Computed values

Calculations on Ta$_{2}$Re$_{2}$STe$_{7}$ [P3m1, No. 156] (on the lattice of V2Re2STe7) with rVV10 yield a density of states N(E) averaged over approximately E$_{F}$ ± 0.4 eV of 0.770 states/eV per atom, a spin polarization around the Fermi energy of 7.00 % and a maximum atom-resolved spin moment of 0.403 Bohr magnetons.

With v2-sregTM, we obtain for ScRhGa [Pnma, No. 62] a density of states N(E) averaged over approximately E$_{F}$ ± 0.4 eV of 0.632 states/eV per atom.

Calculations on Ni7SnAl4 [P-3m1] with PBEsol yield a density of states N(E) averaged over approximately E$_{F}$ ± 0.4 eV of 0.549 states/eV per atom.

With PBEsol, we obtain for W$_{4}$Ta$_{3}$Mo$_{9}$ [Pm-3m, No. 221] (+2.4% biaxial strain in the (110) plane, other dimensions held) a density of states N(E) averaged over approximately E$_{F}$ ± 0.4 eV of 0.480 states/eV per atom, an energy relative to the unstrained structure of 32.35 meV atom⁻¹ and a mean in-plane stress σ$_{∥}$ (positive = tensile) of 13.38 GPa.

Calculations on In$_{4}$Al$_{2}$N$_{3}$As$_{3}$ [P3m1, No. 156] (on the lattice of In4Ga2N3As3) with TM yield a density of states N(E) averaged over approximately E$_{F}$ ± 0.4 eV of 0.128 states/eV per atom.

Calculations on Cr$_{3}$Mo$_{3}$Si$_{2}$ [R-3, No. 148] (-1% uniaxial strain along [1-100]) with PBEsol yield a density of states N(E) averaged over approximately E$_{F}$ ± 0.4 eV of 0.614 states/eV per atom, an energy relative to the unstrained structure of 1.429 meV atom⁻¹ and a uniaxial stress (+ tensile, − compressive) of -3.549 GPa.

With PBEsol, we obtain for Ti2WSi3C6 [P3m1] a density of states N(E) averaged over approximately E$_{F}$ ± 0.4 eV of 0.241 states/eV per atom.

Calculations on Ni$_{4}$Au$_{3}$ [I4/mmm, No. 139] (no spin) with WC yield a density of states N(E) averaged over approximately E$_{F}$ ± 0.4 eV of 1.627 states/eV per atom.